Calculated properties

Compound, Symmetry, Method, Poisson's ratio from the Hill-averaged bulk and shear moduli, Polycrystalline longitudinal sound velocity [km s⁻¹], Polycrystalline transverse sound velocity [km s⁻¹], Debye temperature from elastic wave velocities [K]
W3Ti, Pm-3n, r2SCAN meta-GGA, 0.325, 5.046, 2.568, 338.9
cubic LuLiRb₂F₆, Fm3̄m, DFT (PBEsol), 0.303, 3.675, 1.952, 262.6